Computed values

When SnHf3O8 (P-4m2) is calculated with r2SCAN meta-GGA, the computed direct gap E_g,dir is 3.282 eV.